Calculated properties

monoclinic Br3 Cl4 Cs8 (space group C2/m, #12); r2SCAN+rVV10; density of states effective mass for electrons 0.86 mₑ; electron effective density of states (Nc) at 300 K 2e+19 cm⁻³; ΔE to next CB (same spin) 0.45 eV; hole effective mass 3.0 mₑ; hole density-of-states effective mass 4.5 mₑ; Nv at 300 K 2.4e+20 cm⁻³